Tl2CuAsO4 (space group P21) was studied in r²SCAN, where its hole eff. mass (b direction) equals 1.4 m₀ and its hole effective mass at 2° from the normal to the bc plane equals 14 m₀. Within r²SCAN, AcOsRuSi2 (space group I-4m2) is found to have a N(EF) of 0.32 per eV per atom. Within r2SCAN+rVV10, C12H12N4O2S (space group P-1) is found to have an E_form of -0.07 eV/atom. Fe4MnTa (space group F-43m) was studied in r²SCAN, where its imaginary part of the interband dielectric function at 0.5 eV equals 31, its imaginary part of the interband dielectric function at 0.75 eV equals 58, its imaginary part of the interband dielectric function at 1 eV equals 51, its imaginary part of the interband dielectric function at 1.25 eV equals 42, its imaginary part of the interband dielectric function at 1.5 eV equals 34 and its imaginary part of the interband dielectric function at 2 eV equals 32. Ba3Ge2P4 (space group C2/c) was studied in r2SCAN+rVV10 shifted to the HSE06 gap, where its calculated absorption edge offset above Eg equals 0.38 eV, its E_onset (direct absorption, α = 10/μm) equals 2.04 eV, its optical absorption coefficient for vertical transitions at a wavelength of 589 nm equals 11 per μm and its ideal solar cell efficiency η (thickness L = 0.5 μm, direct absorption) equals 21.5 %. Within r²SCAN, the Mössbauer hyperfine parameters of 121Sb in Ni7Sb3 (space group C2/m) is found to have a mean isomer shift δ with respect to InSb of 2.34 mm/s. Within r2SCAN+rVV10, CrCsNa2S4 (space group I-42m) is found to have a net magnetization of 0.00 μB/atom. Within r²SCAN, NiTi3 (space group Pm-3n) is found to have a Vzz(Ti) of 6.82 ×10²¹ V/m², an asymmetry parameter of the electric field gradient at Ti of 0.06, an absolute value of the nuclear quadrupole coupling constant of titanium of 40.7 MHz, a Ti NQR frequency ν_NQR (highest line) of 8.72 MHz, a Vzz(Ni) of -0.18 ×10²¹ V/m² and an asymmetry parameter of the electric field gradient at Ni of 0.62. Experimentally, Se (trigonal, P3121) has a hole mass of 1.4 m_e (density-of-states). Within r2SCAN+rVV10, Se (space group C2221) is found to have a hole effective mass along [001] of 0.76 m₀, a hole effective mass along [100] of 0.93 m₀ and a hole eff. mass (b direction) of 1.2 m₀. Within r²SCAN, Ti2S3 (space group R-3c) is found to have an elastic stiffness constant C11 of 164 GPa, an elastic stiffness constant C12 of 52.5 GPa, an elastic stiffness constant C13 of 77.4 GPa, an elastic stiffness constant C33 of 186 GPa, an elastic stiffness constant C44 of 77.2 GPa and an elastic stiffness constant C14 of -8.1 GPa. Within r²SCAN, Bi5Ca3Pd6 (space group Immm) is found to have a bare intraband plasma frequency ħω_p of 3.50 eV, an unscreened plasma energy (minimum over polarisation directions) of 3.16 eV, a ħω of the lowest plasmon of 11.99 eV, a Q_LSP (−ε′/ε″) at 633 nm of 0.40, a solar absorptivity of the opaque material of 44 % and a visible light transmittance of a 10 nm film of 39 %. BiILi2O6 (space group R-3) was studied in r²SCAN, where its effective hole mass parallel to the ab plane equals 2.2 m₀ and its hole effective mass along [001] equals 1.0 m₀. Within r²SCAN, Ir5V4W (space group P4/mmm) is found to have an absorption cross section per unit volume of a small sphere in water from 400 to 700 nm of 7.5 μm²/μm³ and an absorption cross section per unit volume of a small sphere in water from 700 to 1350 nm of 4.5 μm²/μm³. CSe2Y3 (space group Immm) was studied in r²SCAN, where its dNN(Y–C) equals 2.51 Å and its dNN(Y–Se) equals 2.83 Å. Within r²SCAN, RbNp3O9 (space group Pm) is found to have a net magnetization of 0.15 μB/atom. La3OZn (space group Pm-3m) was studied in r2SCAN+rVV10, where its bulk modulus K equals 69 GPa. Ba2Pt6SbSi (space group C2/m) was studied in r²SCAN, where its 5s-projected electron count per Sb site in the occupied bands equals 1.6, its centroid of the occupied Sb 5s PDOS (EF = 0) equals -10.54 eV, its 5p-projected electron count per Sb site in the occupied bands equals 3.6 and its centroid of the occupied Sb 5p PDOS (EF = 0) equals -4.15 eV. InO4Pd2 (space group I41/a) was studied in r²SCAN, where its N(EF) equals 0.19 per eV per atom. Within HSE06, Br6ISTi3 (space group P3m1) is found to have a magnitude of the largest Ti magnetic moment within atomic spheres of 0.84 μ_B. Within HSE06, C17H17NO2S (space group P21) is found to have a calculated Eg of 4.24 eV. In4O12Sn3 (space group P1) was studied in r²SCAN, where its me* (DOS) equals 0.20 m₀, its effective density of states in the conduction band at room temperature equals 2.2e+18 cm⁻³, its splitting between the lowest and second-lowest conduction bands equals 4.06 eV, its effective mass of a hole (m*h) equals 7.9 m₀, its DOS effective mass m*_DOS (holes) equals 9.9 m₀ and its effective valence band density of states (300 K) equals 7.8e+20 cm⁻³. Within r²SCAN, Ba3MgSn2 (space group Ibam) is found to have a Pugh's ductility index (B/G) of 1.83, a longitudinal wave velocity of 2.90 km s⁻¹, a shear wave velocity of 1.63 km s⁻¹, an average sound velocity of 1.81 km s⁻¹, a characteristic Debye temperature Θ of 157 K and a minimum lattice thermal conductivity of 0.29 W m-1 K-1. Within r²SCAN, C2CsO6Pb (space group C2/c) is found to have a calculated Eg of 0.00 eV. Pt2GeBi3 (space group Pm) was studied in r2SCAN+rVV10, where its 6s-projected electron count per Bi site in the occupied bands equals 1.8, its centroid of the occupied Bi 6s PDOS (EF = 0) equals -11.15 eV, its 6p-projected electron count per Bi site in the occupied bands equals 3.1 and its centroid of the occupied Bi 6p PDOS (EF = 0) equals -3.23 eV. Within r²SCAN, SmSnF7 (space group P21/c) is found to have a shear modulus of 33.2 GPa, a Young modulus of 81.4 GPa, a Poisson ratio of 0.22, a calculated density of 4.88 g cm⁻³, an incompressibility K of 47.3 GPa and a Ranganathan–Ostoja-Starzewski anisotropy index of 2.5. Within r²SCAN, Na2O4RhY (space group P2/m) is found to have an electron effective mass along [010] of 0.97 m₀, a conduction-band effective mass 2° off the bc-plane normal of 1.1 m₀ and an effective mass mn* for electrons 2° away from the c axis of 1.5 m₀. Ac2O2S (space group P-3m1) was studied in r²SCAN, where its 3p-projected electron count per S site in the occupied bands equals 4.6 and its S 3p-band center vs. VBM (occupied states) equals -0.76 eV. CGe2Mn6N (space group P-4m2) was studied in r²SCAN, where its Vzz(N) equals -0.63 ×10²¹ V/m², its asymmetry parameter of the electric field gradient at N equals 0.00, its absolute value of the nuclear quadrupole coupling constant of nitrogen equals 0.310 MHz and its N NQR frequency ν_NQR (highest line) equals 0.232 MHz. Ni2AlSi (space group P4/mmm) was studied in r²SCAN, where its ρλ product along the least favorable axis equals 15.5 ×10⁻¹⁶ Ω m². AgScY (space group I4mm) was studied in r²SCAN, where its ρλ product along the least favorable axis equals 47.8 ×10⁻¹⁶ Ω m² and its spin polarization of the current equals -30 %. FeLa4Sn8 (space group Pmm2) was studied in r²SCAN, where its modulus of the Fe atomic spin moment with SO coupling equals 2.68 μ_B. HoKSe3Zn (space group Cmcm) was studied in r2SCAN+rVV10 (remark: 4f levels left out), where its distance to the convex hull equals 16 meV atom⁻¹ and its calculated density equals 5.30 g cm⁻³.